DFT results

crystal	symmetry	method	result
RbAu₃Tl₄	P4/mmm	r2SCAN	real part of the dielectric function at 633 nm -2.2; Im(ε) at 633 nm 17
KNa₂In₃Cl₆	C2/m	r2SCAN+rVV10 shifted to the HSE06 gap	long-wavelength index of refraction 1.94; electronic part of the relative permittivity (εel) 3.78; refractive index n (λ = 589 nm) 2.03; Δn (long-wavelength limit) 0.007; refractive-index anisotropy at 589 nm 0.030; Abbe number (νd) 14
VMnRuAl	P4mm	r2SCAN	V 3d PDOS per atom integrated over occupied states 3.8; V 3d-band center vs. EF (occupied states) -2.46 eV; Mn 3d PDOS per atom integrated over occupied states 5.7; Mn 3d-band center vs. EF (occupied states) -3.03 eV; Ru 4d PDOS per atom integrated over occupied states 7.5; Ru 4d-band center vs. EF (occupied states) -3.13 eV
Pt₆Cu₅	P1̄	r2SCAN	closest Pt–Cu contact distance 2.61 angstrom
C17H6F4I2N2O	P-1	r2SCAN+rVV10	C 2p PDOS per atom integrated over occupied states 2.6; carbon 2p band centre (filled states only, valence band top at zero) -5.23 eV; H 1s PDOS per atom integrated over occupied states 0.7; hydrogen 1s band centre (filled states only, valence band top at zero) -5.87 eV; O 2p PDOS per atom integrated over occupied states 4.6; oxygen 2p band centre (filled states only, valence band top at zero) -3.84 eV
Ag₄Zn₅Ga	P4/mmm	r2SCAN	closest Ag–Zn contact distance 2.76 angstrom; closest Zn–Ga contact distance 2.80 angstrom
CuSb(PO₄)₂	P2₁/m	r2SCAN	closest P–O contact distance 1.50 angstrom; closest Cu–O contact distance 1.88 angstrom; closest Sb–O contact distance 2.07 angstrom
Ag7Au2In2Sn	Imm2	r2SCAN	heat of formation -0.06 eV/atom
BeGeCl4	Cmcm	r2SCAN+rVV10 shifted to the HSE06 gap	long-wavelength index of refraction 1.92; electronic part of the relative permittivity (εel) 3.67; refractive index n (λ = 589 nm) 1.97; Δn (long-wavelength limit) 0.123; refractive-index anisotropy at 589 nm 0.150; Abbe number (νd) 24
Rb₂TcBr₅Cl	I4mm	r2SCAN+rVV10	heat of formation -1.38 eV/atom
K₂CrF₅	C2/c	r2SCAN+U	heat of formation -3.11 eV/atom
ZnIn₃Sn	P2₁/c	r2SCAN	heat of formation 0.06 eV/atom
Gd7Pt3	P63mc	r2SCAN	mean atoms-in-molecules (AIM) basin volume for Gd 24.1 Å³; mean atoms-in-molecules (AIM) basin volume for Pt 35.6 Å³
AgFeOSe	P4/nmm	r2SCAN shifted to the HSE06 gap	calculated absorption edge offset above Eg 0.86 eV; direct absorption edge (α = 10 μm⁻¹) 1.58 eV; direct-transition absorption coefficient α(589 nm) 53 per μm; ideal solar conversion efficiency of a 0.5 micron thick PV cell without phonon-assisted absorption 6.8 %
Hf₂Au₆Ga	C2/m	r2SCAN	average Bader charge of Hf 1.90 e; average Bader charge of Au -0.74 e; average Bader charge of Ga 0.63 e
Nb₅AlSn₂	I4/mcm	r2SCAN	450 nm reflectance 50 %; 550 nm reflectance 53 %; 633 nm reflectance 54 %; 650 nm reflectance 55 %
Hf₂Fe₂Al	Immm	r2SCAN	mean atoms-in-molecules (AIM) basin volume for Hf 15.3 Å³; mean atoms-in-molecules (AIM) basin volume for Fe 19.6 Å³; mean atoms-in-molecules (AIM) basin volume for Al 11.6 Å³
ZrMoAl	Imma	r2SCAN	unscreened Drude plasma energy 4.25 eV; minimum unscreened ħω_p over polarizations 4.03 eV; lowest bulk plasmon energy 18.01 eV; plasmonic figure of merit −ε′/ε″ at 633 nm 0.22; solar absorptance of an opaque sample 37 %; daylight transmittance of a 10 nm film 20 %
NaAcFeH6	P3m1	r2SCAN	energy above hull (E_hull) 0.0 meV atom⁻¹; E_coh per atom 2.99 eV/atom; density 5.52 g/cm^3; formation enthalpy with spin-orbit coupling -0.403 eV/atom
C4H6O6Zn	P21/c	r2SCAN+rVV10 shifted to the HSE06 gap	long-wavelength index of refraction 1.72; electronic part of the relative permittivity (εel) 2.96; refractive index n (λ = 589 nm) 1.76; Δn (long-wavelength limit) 0.158; refractive-index anisotropy at 589 nm 0.179; Abbe number (νd) 24
Rb₃U₂O₅F₂	Cmcm	r2SCAN+U	hole eff. mass (c direction) 5.2 m_0; hole effective mass along a 24 m_0
BaMnSnSe₄	Fdd2	r2SCAN+rVV10	b-axis hole effective mass 5.2 m_0; hole eff. mass (c direction) 6.9 m_0; hole effective mass along a 32 m_0
LaYRhAg	F-43m	r2SCAN	heat of formation -0.49 eV/atom
Ta2Pd9Cu	P4/mmm	r2SCAN	bulk modulus K 203 GPa